Simulation summary

Q: What does a calculation of effective masses (r2SCAN on HSE06+D3's structure, without spin-orbit coupling) give for InSbS3 in Pnma?
A: The avg. mh* is 1.19 m_0, the electron DOS mass is 0.61 m_0, the lightest principal electron mass is 0.22 m_0, the largest principal value of the conduction-band effective mass tensor is 1.67 m_0, the energy separation to the next conduction band at the CBM is 0.53 eV and the valence-band DOS effective mass is 3.61 m_0.

Task: estimate the r2SCAN+rVV10, averaged at 300 K result for vacancy-ordered double perovskite Cs2PdBr6 in Fm-3m.
Answer: avg. mh* 1.654 m_0

Task: estimate the r2SCAN+rVV10, averaged at 300 K result for CuFe2GaTe4 in I-42m.
Answer: avg. mh* 1.08 m_0

Task: estimate the a calculation of effective masses (r2SCAN on HSE06's structure, without spin-orbit coupling) result for calcite-type cadmium carbonate.
Answer: avg. mh* 1.88 m_0, electron DOS mass 0.68 m_0, lightest principal electron mass 0.46 m_0, largest principal value of the conduction-band effective mass tensor 1.58 m_0, energy separation to the next conduction band at the CBM 1.52 eV and valence-band DOS effective mass 5.37 m_0

Task: estimate the r2SCAN, averaged at 300 K result for rosiaite-type lead metaantimonate.
Answer: avg. mh* 0.73 m_0

Task: estimate the r2SCAN, averaged at 300 K result for rubidium thallium vanadium oxide (Rb9Tl7V8O28) in P3m1.
Answer: avg. mh* 0.99 m_0

Task: estimate the r2SCAN, averaged at 300 K result for In4SiO4 in I4_1/a.
Answer: avg. mh* 0.82 m_0

Task: estimate the r2SCAN+rVV10, averaged at 300 K result for infinite-layer SrFeO2.
Answer: avg. mh* 0.81 m_0

Q: What does r2SCAN, averaged at 300 K give for ErSeI in Pmmn?
A: The avg. mh* is 0.77 m_0.

Task: estimate the r2SCAN+D4, averaged at 300 K result for Mo2AsTeSe3 in P-3m1.
Answer: avg. mh* 0.70 m_0

Q: What does r2SCAN+rVV10, averaged at 300 K give for Ge4Te3I2 in P-3m1?
A: The avg. mh* is 0.10 m_0.

Task: estimate the r2SCAN, averaged at 300 K result for magnesium zinc oxide (MgZnO2) in Pna2_1.
Answer: avg. mh* 3.871 m_0